DFT results

Q: What does DFT (LDA) give for γ-CuTi?
A: The density of states N(E) averaged over approximately EF ± 0.2 eV is 0.582 states/eV per atom and the average Fermi velocity is 3.961 10⁵ m/s.

Task: estimate the DFT (PBE) result for MgZnO2 in P3m1.
Answer: static relative permittivity 8

Q: What does TPSS give for CaZrPb2Si2 in Imm2?
A: The density of states N(E) averaged over approximately EF ± 0.2 eV is 0.584 states/eV per atom.

Task: estimate the DFT (PBEsol) result for GaZn2AgO4 in P2/m (at a pressure of 6 GPa).
Answer: electron effective mass 0.43 m0